GGA-PBEsol predicts that MgLaInSiO$_6$ (space group I$\bar{4}$, #82) (remark: doubtful) has a directionally averaged hole effective mass (harmonic mean) of 3.338 m0.
mBEEF predicts that a two-dimensional crystal of HgTeCl (space group P$\bar{1}$, #2) (1 layer) has a directionally averaged hole effective mass (harmonic mean) of 0.241 m0.
GGA-PBEsol gives Y$_2$TaNbO$_8$ (space group C2, #5) a directionally averaged hole effective mass (harmonic mean) of 1.801 m0.
rev-vdW-DF2 predicts that AlSiS3 (space group P-31m) has a directionally averaged hole effective mass (harmonic mean) of 1.217 m0, a Hill-averaged shear modulus G$_H$ of 22.86 GPa, a Hill-averaged Young's modulus of 57.87 GPa, an elastic stiffness coefficient c$_{11}$ of 162.4 GPa, an elastic stiffness coefficient c$_{12}$ of 39.57 GPa and an elastic stiffness coefficient c$_{13}$ of 7.81 GPa.
mTASK gives SrPb$_2$TeSe$_2$ (space group Imm2, #44) (remark: doubtful) a directionally averaged hole effective mass (harmonic mean) of 0.186 m0.
TASK gives Na$_3$Ba$_2$CaSb$_2$Bi (space group Amm2, #38) a directionally averaged hole effective mass (harmonic mean) of 0.459 m0.
TASK gives a two-dimensional crystal of Sb$_2$SSeI$_2$ (space group Pm, #6) (1 layer) a directionally averaged hole effective mass (harmonic mean) of 0.931 m0.
DFT-LDA gives a two-dimensional crystal of W$_2$S$_3$Te (space group C2/m, #12) (2 layers) a directionally averaged hole effective mass (harmonic mean) of 0.597 m0.